{"formula": "Ti5Ir6Al", "sg": "Immm, #71", "xc": "r2SCAN+rVV10", "calculated energy band gap [eV]": 0.0}
{"formula": "C20H18N4", "sg": "P-1, #2", "xc": "PET-MAD-S 1.6+D3(BJ) (machine-learned potential)", "softest optical mode frequency at q = 0 (negative if unstable) [cm-1]": 64.06}